Simulation summary

## methylated amorphous SiO<sub>2</sub> model of SiOCH (2.8 × 10¹⁴ Si-CH<sub>3</sub>/cm², 1.4 × 10¹⁴ OH/cm²) following chemisorption by O-H* + WF<sub>6</sub> → O-WF<sub>5</sub>* + HF, H2 adsorbed, 1.45 nm² cell
transition-state theory on rev-vdW-DF2//r2SCAN+rVV10 results
remark: not checked against measurements; one patch of a glass that a learned potential made; the slab may have a lower form
molecular desorption activation energy from the local Arrhenius slope at 250 °C: 0.01 eV
common logarithm of k<sub>des</sub> in s⁻¹ for the molecularly adsorbed species leaving intact at 150 °C: 12.3
common logarithm of k<sub>des</sub> in s⁻¹ for the molecularly adsorbed species leaving intact at 250 °C: 12.3
common logarithm of k<sub>des</sub> in s⁻¹ for the molecularly adsorbed species leaving intact at 350 °C: 12.3
common logarithm of k<sub>des</sub> in s⁻¹ for the molecularly adsorbed species leaving intact at 450 °C: 12.3

## a-Si<sub>3</sub>N<sub>4</sub> with 4.3 NH<sub>2</sub>/nm² and 4.3 NH/nm², Mo(CO)6 adsorbed on a full inhibitor layer of acetylacetone (enol) (bound by Hacac + NH2* → C5H7O2* + NH3; 3.4 per nm²), 1.16 nm² cell
transition-state theory on optB88-vdW//r2SCAN+rVV10 results
remark: not checked against measurements; one patch of a glass that a learned potential made; the slab has a lower form; with estimated vibrations
molecular desorption activation energy from the local Arrhenius slope at 250 °C: 0.51 eV
common logarithm of k<sub>des</sub> in s⁻¹ for the molecularly adsorbed species leaving intact at 150 °C: 10.3
common logarithm of k<sub>des</sub> in s⁻¹ for the molecularly adsorbed species leaving intact at 250 °C: 11.5
common logarithm of k<sub>des</sub> in s⁻¹ for the molecularly adsorbed species leaving intact at 350 °C: 12.3

## a-HfO<sub>2</sub> slab with 6.7 surface OH per nm², H2O adsorbed on a full inhibitor layer of (diethylamino)trimethylsilane (bound by SiMe3(NEt2) + H* → SiC3H9* + C4H11N; 2.5 per nm²), 1.19 nm² cell
transition-state theory on rev-vdW-DF2//r2SCAN+rVV10 results
remark: r2SCAN+rVV10 missed its lab check on layers' densities and losses; one patch of a glass that a learned potential made
molecular desorption activation energy from the local Arrhenius slope at 250 °C: 0.68 eV
common logarithm of k<sub>des</sub> in s⁻¹ for the molecularly adsorbed species leaving intact at 150 °C: 7.8
common logarithm of k<sub>des</sub> in s⁻¹ for the molecularly adsorbed species leaving intact at 250 °C: 9.4
common logarithm of k<sub>des</sub> in s⁻¹ for the molecularly adsorbed species leaving intact at 350 °C: 10.4
common logarithm of k<sub>des</sub> in s⁻¹ for the molecularly adsorbed species leaving intact at 450 °C: 11.1

## clean Ru(0001), RuO4 adsorbed on a full inhibitor layer of HCOOH (bound by HCOOH → CHO2* + ½ H2; 7.6 per nm²), less one molecule per cell,, 1.57 nm² cell
transition-state theory on optB88-vdW//r2SCAN+rVV10 results
remark: not checked against measurements; the inhibitors move aside, over an unknown barrier; with estimated vibrations
molecular desorption activation energy from the local Arrhenius slope at 250 °C: 2.22 eV
common logarithm of k<sub>des</sub> in s⁻¹ for the molecularly adsorbed species leaving intact at 150 °C: -8.7
common logarithm of k<sub>des</sub> in s⁻¹ for the molecularly adsorbed species leaving intact at 250 °C: -3.6
common logarithm of k<sub>des</sub> in s⁻¹ for the molecularly adsorbed species leaving intact at 350 °C: -0.2